Simulation summary

Formula	Space group	System	Theory	Theoretical bandgap [eV]	experiment
cubic ZnPtSn	F-43m	at the lattice parameters of MgPtSn	WC	0.0	-
orthorhombic AlB3P2As2	Cmm2	-	GFN1-xTB (tight binding)	0.4	-
AlPO4	P21	-	HSE06 hybrid DFT	7.3	AlPO4 (phase not stated): optical gap = 8.1 eV
FeV2S6	C2/m	-	HSE06+D3(BJ)	0.0	-